Simulation summary

crystal & method & remark & result \\
\hline
ZnSnO3 glass & r²SCAN+rVV10 & a learned potential made the glass & density 6.34 g/cm³ \\
Al-Sc-O glass (cation ratio Al:Sc = 92:8) & r²SCAN+rVV10 & a learned potential made the glass & density 3.20 g/cm³ \\
amorphous Hf94Nb6 oxide & r²SCAN+rVV10 & a learned potential made the glass & density 9.28 g/cm³ \\
glassy Co-B-Cr (12 at.% B and 5 at.% Cr, balance Co) & r2SCAN meta-GGA & a learned potential made the glass; some cells are partly ordered & density 8.45 g/cm³ \\
tantalum zirconium oxide glass (Zr/(Ta+Zr) = 0.29) & r²SCAN+rVV10 & a learned potential made the glass & density 7.08 g/cm³ \\
lead titanium tellurium oxide glass (Pb/(Pb+Ti+Te) = 0.24, Ti/(Pb+Ti+Te) = 0.17) & r²SCAN+rVV10 & a learned potential made the glass & density 5.945 g/cm³; Young's modulus 41.117 GPa; mean coordination of the cations 4.756; mean bond length 2.128 Å; formation energy -1.554 eV/atom \\
amorphous In60Sn35Ga5 oxide & r²SCAN+rVV10 & a learned potential made the glass & density 6.63 g/cm³ \\
SiMgON glass (29.3 at.% Si, 13.2 at.% Mg, 28.7 at.% O and 28.7 at.% N) & r²SCAN+rVV10 & a learned potential made the glass & density 2.84 g/cm³ \\